Simulation summary

When substitutional Li in cubic diamond (C) (spin-polarized, total moment 1 μB at charge state -2 and 0 μB at charge state -3) is calculated with DD-r²SCAN (remark: an unsure charge correction; such barriers missed their lab check, and real ones can be far lower), the classical e⁻ capture barrier (CCD curve crossing, q_initial = -2) is 0.73 eV and the activation barrier for capture of an electron at charge -2, Marcus model is 1.11 eV.
When a H interstitial in cubic GaP (total spin moment of 0 μB in the +1 charge state and 1 μB in the 0 charge state, with a metastable structure in the 0 charge state) is calculated with DFT-r2SCAN (remark: one charge is never the lowest (negative U); such barriers missed their lab check, and real ones can be far lower), the classical h⁺ capture barrier (CCD curve crossing, q_initial = 0) is 0.84 eV and the activation barrier for capture of a hole at charge 0, Marcus model is 1.31 eV.
We ran DD-r²SCAN on a pair made of a Ge vacancy and a Ge vacancy in diamond-cubic Ge (space group Fd-3m) (spin-polarized, total moment 1 μB at charge state -1 and 2 μB at charge state -2) (remark: the spin is unsure; a lower electronic state was found; less sure for a partly filled level; depends on the cell's size; from an extrapolated curve; such barriers missed their lab check, and real ones can be far lower) and found that its classical e⁻ capture barrier (CCD curve crossing, q_initial = -1) is 2.11 eV.
We ran DFT-HSE06 on Ni on La's site in hexagonal La2O3 (space group P-3m1) (net spin 4 μB at charge +1 and 3 μB at charge 0) (remark: the same atoms are lower as another defect; the host also self-traps holes; from an extrapolated curve; such barriers missed their lab check, and real ones can be far lower) and found that its classical h⁺ capture barrier (CCD curve crossing, q_initial = 0) is 0.02 eV and its activation barrier for capture of a hole at charge 0, Marcus model is 0.03 eV.
We ran DFT-HSE06 on Pt replacing Zr in baddeleyite (ZrO2) (total spin moment of 1 μB in the -1 charge state and 0 μB in the -2 charge state, with a metastable structure in the -2 charge state) (remark: one charge is never the lowest (negative U); the host also self-traps holes; such barriers missed their lab check, and real ones can be far lower) and found that its classical h⁺ capture barrier (CCD curve crossing, q_initial = -2) is 1.67 eV and its activation barrier for capture of a hole at charge -2, Marcus model is 1.39 eV.
When Ti on Y's site in cubic Y2O3 (space group Ia-3) (on the Y site with 6 O neighbours at a mean 2.28 Å, net spin 0 μB at charge +1 and 1 μB at charge 0) is calculated with DFT-HSE06 (remark: the host also self-traps holes; such barriers missed their lab check, and real ones can be far lower), the classical h⁺ capture barrier (CCD curve crossing, q_initial = 0) is 1.24 eV and the activation barrier for capture of a hole at charge 0, Marcus model is 1.14 eV.
When a pair made of an O-site vacancy and an O-site vacancy in alpha-Al2O3 (spin-polarized, total moment 1 μB at charge state +1 and 0 μB at charge state 0) is calculated with DFT-HSE06 (remark: such barriers missed their lab check, and real ones can be far lower), the classical e⁻ capture barrier (CCD curve crossing, q_initial = +1) is 1.67 eV, the activation barrier for capture of an electron at charge +1, Marcus model is 1.46 eV, the classical h⁺ capture barrier (CCD curve crossing, q_initial = 0) is 2.11 eV and the activation barrier for capture of a hole at charge 0, Marcus model is 2.10 eV.
We ran DFT-HSE06 on Zn replacing Si in 4H-SiC (space group P63mc) (at a hexagonal (h) Si lattice site, total spin moment 1 μB in the -1 charge state and 0 μB in the -2 charge state) (remark: such barriers missed their lab check, and real ones can be far lower) and found that its classical e⁻ capture barrier (CCD curve crossing, q_initial = -1) is 1.08 eV, its activation barrier for capture of an electron at charge -1, Marcus model is 1.56 eV and its activation barrier for capture of a hole at charge -2, Marcus model is 0.52 eV.
When a pair made of a Zn-site vacancy and N replacing O in B4 ZnO (total spin moment of 2 μB in the +1 charge state and 1 μB in the 0 charge state, with a metastable structure in the +1 charge state) is calculated with DFT-HSE06 (remark: one charge is never the lowest (negative U); such barriers missed their lab check, and real ones can be far lower), the classical e⁻ capture barrier (CCD curve crossing, q_initial = +1) is 0.12 eV.
We ran HISS on a pair made of Zr replacing Si and As replacing Si in quartz (SiO2) (space group P3221) (spin-polarized, total moment 1 μB at charge state 0 and 0 μB at charge state -1) (remark: one charge is never the lowest (negative U); such barriers missed their lab check, and real ones can be far lower) and found that its classical e⁻ capture barrier (CCD curve crossing, q_initial = 0) is 0.70 eV, its activation barrier for capture of an electron at charge 0, Marcus model is 0.74 eV and its activation barrier for capture of a hole at charge -1, Marcus model is 0.56 eV.
We ran DFT-r2SCAN on a vacancy of Ge next to a vacancy of Ge in zinc-blende SiGe (space group F-43m) (an ordered alloy, net spin 0 μB at charge 0 and 1 μB at charge -1) (remark: the same atoms are lower as another defect; the spin is unsure; may be a broken-symmetry spin state; from an extrapolated curve; such barriers missed their lab check, and real ones can be far lower) and found that its classical h⁺ capture barrier (CCD curve crossing, q_initial = -1) is 0.12 eV.
When a pair made of a H interstitial and Ba replacing Hf in baddeleyite-type HfO2 (spin-polarized, total moment 1 μB at charge state -2 and 0 μB at charge state -3) is calculated with DD-r²SCAN (remark: one charge is never the lowest (negative U); from an extrapolated curve; such barriers missed their lab check, and real ones can be far lower), the classical e⁻ capture barrier (CCD curve crossing, q_initial = -2) is 0.23 eV.
When a pair made of P replacing N and Ca replacing Ga in α-GaN (total spin moment of 0 μB in the +1 charge state and 1 μB in the 0 charge state, with a metastable structure in the +1 charge state) is calculated with DFT-r2SCAN (remark: it has rearranged away from the named sites; one vibration describes it poorly; from an extrapolated curve; such barriers missed their lab check, and real ones can be far lower), the classical e⁻ capture barrier (CCD curve crossing, q_initial = +1) is 0.15 eV and the classical h⁺ capture barrier (CCD curve crossing, q_initial = 0) is 0.82 eV.
When Cu replacing Mg in rock-salt MgO (spin-polarized, total moment 2 μB at charge state +1 and 1 μB at charge state 0) is calculated with DD-r²SCAN (remark: such barriers missed their lab check, and real ones can be far lower), the classical h⁺ capture barrier (CCD curve crossing, q_initial = 0) is 0.20 eV and the activation barrier for capture of a hole at charge 0, Marcus model is 0.14 eV.
We ran DFT-HSE06 on Co replacing Ti in antiferrodistortive SrTiO3 (spin-polarized, total moment 4 μB at charge state -1 and 3 μB at charge state -2) (remark: a real capture probably passes through an excited state; depends on the cell's size; may include a distortion of the host itself; such barriers missed their lab check, and real ones can be far lower) and found that its classical e⁻ capture barrier (CCD curve crossing, q_initial = -1) is 0.09 eV, its activation barrier for capture of an electron at charge -1, Marcus model is 0.11 eV and its activation barrier for capture of a hole at charge -2, Marcus model is 0.16 eV.
We ran DD-r²SCAN on N on Si's site next to Sn on Si's site in diamond cubic Si (space group Fd-3m) (net spin 1 μB at charge 0 and 0 μB at charge -1) (remark: such barriers missed their lab check, and real ones can be far lower) and found that its classical e⁻ capture barrier (CCD curve crossing, q_initial = 0) is 0.01 eV, its activation barrier for capture of an electron at charge 0, Marcus model is 0.00 eV and its activation barrier for capture of a hole at charge -1, Marcus model is 0.67 eV.
We ran DFT-r2SCAN on a pair made of a N-site vacancy and Ge replacing Al in wurtzite AlN (space group P63mc) (total spin moment of 0 μB in the 0 charge state and 1 μB in the -1 charge state, with a metastable structure in the 0 charge state) (remark: one charge is never the lowest (negative U); from an extrapolated curve; such barriers missed their lab check, and real ones can be far lower) and found that its classical e⁻ capture barrier (CCD curve crossing, q_initial = 0) is 0.00 eV.
When Mo on Sn's site in rutile SnO2 (space group P42/mnm) (net spin 1 μB at charge +1 and 2 μB at charge 0) is calculated with DFT-HSE06 (remark: such barriers missed their lab check, and real ones can be far lower), the classical e⁻ capture barrier (CCD curve crossing, q_initial = +1) is 0.12 eV, the activation barrier for capture of an electron at charge +1, Marcus model is 0.12 eV, the classical h⁺ capture barrier (CCD curve crossing, q_initial = 0) is 1.03 eV and the activation barrier for capture of a hole at charge 0, Marcus model is 1.03 eV.
When a pair made of a H interstitial and Al replacing Si in β-Si3N4 (total spin moment of 0 μB in the 0 charge state and 1 μB in the -1 charge state, with a metastable structure in the -1 charge state) is calculated with DD-r²SCAN (remark: one charge is never the lowest (negative U); from an extrapolated curve; such barriers missed their lab check, and real ones can be far lower), the classical e⁻ capture barrier (CCD curve crossing, q_initial = 0) is 0.09 eV and the activation barrier for capture of an electron at charge 0, Marcus model is 0.14 eV.
When a pair made of an In-site vacancy and Si replacing Ga in InGaZnO4 (space group P2/m) (ordered cation arrangement, at the In site with 6 O nearest neighbours, mean distance 2.19 Å, net magnetization 2 μB in charge state +2 and 1 μB in charge state +1) is calculated with DD-r²SCAN (remark: the same atoms are lower as another defect; from an extrapolated curve; such barriers missed their lab check, and real ones can be far lower), the classical e⁻ capture barrier (CCD curve crossing, q_initial = +2) is 0.48 eV.
When Ru replacing Ti in rutile TiO2 (spin-polarized, total moment 2 μB at charge state +2 and 3 μB at charge state +1) is calculated with DD-r²SCAN (remark: depends on the cell's size; such barriers missed their lab check, and real ones can be far lower), the classical e⁻ capture barrier (CCD curve crossing, q_initial = +2) is 1.05 eV.
When a F interstitial in bixbyite In2O3 (spin-polarized, total moment 1 μB at charge state 0 and 0 μB at charge state -1) is calculated with HISS (remark: one vibration describes it poorly; such barriers missed their lab check, and real ones can be far lower), the classical e⁻ capture barrier (CCD curve crossing, q_initial = 0) is 0.01 eV.
We ran DFT-HSE06 on Ge replacing Cd in zinc-blende CdTe (space group F-43m) (spin-polarized, total moment 1 μB at charge state +1 and 0 μB at charge state 0) (remark: from an extrapolated curve; such barriers missed their lab check, and real ones can be far lower) and found that its classical e⁻ capture barrier (CCD curve crossing, q_initial = +1) is 0.20 eV.
When a pair made of an O-site vacancy and Ca replacing Ga in beta-Ga2O3 (space group C2/m) (with the O site 3-coordinated by Ga (⟨d⟩ = 1.91 Å) and the Ga site 6-coordinated by O (⟨d⟩ = 2.00 Å), net spin moment 0 μ_B at q = +1, 1 μ_B at q = 0) is calculated with DFT-r2SCAN (remark: one charge is never the lowest (negative U); one vibration describes it poorly; the host also self-traps holes; such barriers missed their lab check, and real ones can be far lower), the classical h⁺ capture barrier (CCD curve crossing, q_initial = 0) is 0.13 eV.